{"compound": "TiAl intermetallic", "space_group": "P4/mmm", "system": "cleavage along the (100) plane, L1_0 structure, cleaved at an interlayer spacing of 1.99 Å, mixed Ti-Al termination on both surfaces", "method": "PBEsol on rescaled r2SCAN geometries", "remark": "not checked against measurements; may be of another magnetic state", "relaxed work of separation (both faces together, in the 1×1 cell) [J/m²]": 3.68, "rigid work of separation (both faces together, unrelaxed) [J/m²]": 3.70, "peak traction (in rigid separation, estimated at r2SCAN's peak opening) [GPa]": 22.3}
{"compound": "bare Ru(10-10)", "system": "ordered monolayer of the thiol C4H10S (R-SH → RS* + ½ H2, R = butyl)", "method": "r2SCAN+rVV10 on rev-vdW-DF2 geometries", "remark": "this kind of calculation missed its lab check", "packing density with the lowest energy per molecule (out of 3.49 and 4.36) [molecules/nm²]": 4.36}
{"compound": "ZnO (P63mc) with Y on 1.39% of the Zn sites (5.9×10²⁰ cm⁻³)", "system": "periodic array of neutral dopants, at the undoped r2SCAN lattice, no spin-orbit coupling", "method": "TASK on r2SCAN geometries", "remark": "not checked against measurements", "shift of the valence band edge on doping (aligned at the host's cores) [eV]": -0.013, "spectral weight kept by the valence band edge [%]": 96, "share of the valence band edge on Y [%]": 0.0, "shift of the conduction band edge on doping (aligned at the host's cores) [eV]": -0.007, "spectral weight kept by the conduction band edge [%]": 98, "share of the conduction band edge on Y [%]": 0.8}
{"compound": "O at an interstitial site near the interface between the MoS2 monolayer and its amorphous HfO2 overlayer", "system": "z = 3.7 Å into a-HfO2 (z = 0 at interface 2), bonding neighbors: q = +1, 1 Hf + 1 O, and q = -2, 3 Hf", "method": "HSE06+D3(BJ)", "remark": "one site in one model; one charge is only metastable; the glass itself may hold the carrier; the defect moves or rebonds away from this site; its depth differs with its charge; this method missed its lab check", "transition level above valence band of monolayer MoS2 (+1/0) [eV]": -0.26, "transition level below conduction band of monolayer MoS2 (+1/0) [eV]": 2.38, "transition level above valence band of amorphous HfO2 (+1/0) [eV]": 0.60, "transition level below conduction band of amorphous HfO2 (+1/0) [eV]": 4.95}
{"compound": "AlN(10-10), with one OH on each top Al and one H on each top N", "system": "etch step *NH + HF(g) → F (on 1 Al) + *NH-H (HF splitting its H-F bond), 0.93 nm² cell", "method": "r2SCAN+rVV10", "remark": "not checked against measurements; the surface is metastable, as it has a lower form", "adsorption energy before reaction (negative if bound) [eV]": -0.79, "reaction energy (from the separated reactants to the product) [eV]": 0.82}
{"compound": "amorphous Ga-Zn-O with Ga:Zn = 5:1", "system": "Ga atom (bonded to 4 O; 2.77 Å from the defect) at interstitial H (charge -1; as H on metal; nearest metals Ga at 1.7 Å, Ga at 1.8 Å, Ga at 2.8 Å, Ga at 3.0 Å and Ga at 3.6 Å)", "method": "r²SCAN", "remark": "such values missed their lab check; a learned potential made the glass; usually not the lowest form at this charge; includes a lasting rearrangement of the glass", "quadrupole coupling C_Q of ⁷¹Ga [MHz]": 22.2, "field-gradient asymmetry η": 0.48}
{"compound": "elementary reaction TiBr4(ads) + SiI3(ads) → TiBr3(ads) + SiBrI3(ads) on the Si-terminated (021) surface of C49-TiSi2 in the a < c < b setting", "method": "rev-vdW-DF2", "remark": "this method missed its lab check; an adsorbed state has a lower form, perhaps behind a barrier; the surface itself rearranges; an adsorbate has partly split; close to its periodic image, so may depend on the cell's size; only an estimate, as no saddle converged; further bonds break past the saddle", "activation barrier from the separately adsorbed reactants [eV]": 0.72}
{"compound": "interstitial O near the interface of amorphous HfO2 on amorphous SiO2", "system": "3.4 Å into the amorphous HfO2 from interface 2, bonded to 2 O at charge +2, bonded to 4 Hf at charge -2", "method": "HSE06", "remark": "one site in one model; its depth differs with its charge; this method missed its lab check", "effective correlation energy U (charge 0) [eV]": 2.58}